Calculated properties

Ru (ruthenium metal) (P6_3/mmc, No. 194), Mo_Ru + O_i defect complex, supercell size: 96 sites by r2SCAN meta-GGA (remark: not checked against measurements; only an order of magnitude, with no vibrational entropy) -> log₁₀ K_eq for the pairing reaction X + Y ⇌ XY at 100 °C (dilute limit, concentrations normalized per host atom) 7.2, log₁₀ K_eq for the pairing reaction X + Y ⇌ XY at 400 °C (dilute limit, concentrations normalized per host atom) 4.2